Calculated properties

Q: What does PBEsol give for CaPt2ZnGa in P4/nmm?
A: The density of states within about 0.2 eV of the Fermi level is 0.368 states/eV per atom, the shear modulus (Hill average) is 30.57 GPa, the Young's modulus (Hill average) is 84.42 GPa, the elastic constant C11 is 137.9 GPa, the elastic constant C12 is 98.63 GPa and the elastic constant C13 is 106.0 GPa.

Q: What does PBEsol give for ordered NaSi0.75Ge0.25 in Pmm2, orthorhombic (on the lattice of Na4Ga3Ge)?
A: The density of states within about 0.2 eV of the Fermi level is 0.412 states/eV per atom.

Q: What does PBEsol give for In2TiFCl4 in P4/mmm, tetragonal?
A: The density of states within about 0.2 eV of the Fermi level is 0.554 states/eV per atom, the spin polarisation near the Fermi level is 100 % and the largest spin moment on one atom is 0.873 μB.

Q: What does PBEsol give for Co3Al2 in R-3m (-0.8% uniaxial strain along [0001])?
A: The density of states within about 0.2 eV of the Fermi level is 1.099 states/eV per atom, the spin polarisation near the Fermi level is -67.25 %, the largest spin moment on one atom is 0.879 μB, the energy relative to the unstrained cell is 0.720 meV/atom and the uniaxial stress, positive in tension is -2.209 GPa.

Task: estimate the PBEsol result for PtMnO2 in R-3m, rhombohedral (on the lattice of PtCoO2).
Answer: density of states within about 0.2 eV of the Fermi level 0.464 states/eV per atom, spin polarisation near the Fermi level -73.02 % and largest spin moment on one atom 1.983 μB

Q: What does optB88-vdW give for La2Ru3CoAl4 in P-4m2, tetragonal?
A: The density of states within about 0.2 eV of the Fermi level is 0.514 states/eV per atom.

Q: What does HISS give for Sr2Pd3CuBi4 in P-4m2 (-2.4% uniaxial strain along [100], other dimensions held)?
A: The density of states within about 0.2 eV of the Fermi level is 0.372 states/eV per atom, the energy relative to the unstrained cell is 3.636 meV/atom and the uniaxial stress, positive in tension is -2.143 GPa.

Task: estimate the PBEsol result for Sc4FeSeS2 in P2/m, monoclinic.
Answer: density of states within about 0.2 eV of the Fermi level 0.344 states/eV per atom, shear modulus (Hill average) 52.29 GPa, Young's modulus (Hill average) 131.4 GPa, Poisson's ratio (Hill average) 0.257, longitudinal speed of sound in a polycrystal 6.049 km/s and transverse speed of sound in a polycrystal 3.461 km/s

Task: estimate the LDA result for AuZnGa2 in Cmcm, orthorhombic.
Answer: density of states within about 0.2 eV of the Fermi level 0.270 states/eV per atom

Task: estimate the r²SCAN+SOC result for Fe2Au6Li in C2/m, monoclinic.
Answer: density of states within about 0.2 eV of the Fermi level 0.528 states/eV per atom, largest spin moment on one atom 3.284 μB and largest orbital moment on one atom, in size 0.026 μB

Task: estimate the r²SCAN+rVV10 result for PdAlF6 in C2/m, monoclinic (remark: doubtful: the average over energy may be far from the value at the Fermi level itself, and can even change the other way).
Answer: density of states within about 0.2 eV of the Fermi level 0.672 states/eV per atom

Q: What does PBEsol give for In2BiSe in R-3m, rhombohedral (on the lattice of In2BiTe)?
A: The density of states within about 0.2 eV of the Fermi level is 0.459 states/eV per atom and the mean Fermi velocity is 8.154 10⁵ m/s.